## BaSnRu2O6 (Imm2)
PBE results
formation energy per atom: -1.32 eV/atom

## Ba2NbZrO6 (P4/mmm)
SCAN results
remark: doubtful: it includes the strain energy of another functional's geometry
formation energy per atom: -3.34 eV/atom

## berlinite aluminium orthophosphate
LDA results
remark: doubtful: it includes the strain energy of another functional's geometry
formation energy per atom: -2.98 eV/atom
lab value: formation enthalpy -1734 kJ/mol, or -2.995 eV/atom (hexagonal, 298.15 K)

## Cu4In3AlO8 (C2/m)
PBEsol results
formation energy per atom: -1.39 eV/atom